Calculated properties

When CoIn(10-10) surface (space group P6/mmm) (10.4 Å film) is calculated with DFT-PBEsol (remark: doubtful), the spin polarisation in the vicinity of the Fermi level is -53.03 %.